Crystal	System	Theory	Remark	Binding energy relative to interstitial F 5.5 Å into amorphous Al2O3, bound positive, Fermi level at the amorphous ZrO2 conduction band edge [eV]
O-deficient site (V_O) with added F close to the a-ZrO2/a-Al2O3 interface	at a depth of 0.9 Å in amorphous Al2O3 from interface 1	r²SCAN	one site in one model; includes a wider rearrangement of the stack; not checked against measurements	0.74